In experiments on unstrained As2S3 (phase not stated), the smallest direct gap is 2.9 eV (single crystal, 10 K, strong direct-transition edge, optical absorption). evGW0@r2SCAN gives orpiment (diarsenic trisulfide) (-3.6% uniaxial deformation along [001], cell otherwise fixed) a theoretical min. direct gap of 3.056 eV. MN15 predicts that trigonal Ti<sub>2</sub>SnPtS<sub>8</sub> in P3m1, trigonal (-2.4% biaxial (0001) strain at constant perpendicular cell length) has a theoretical min. direct gap of 2.775 eV.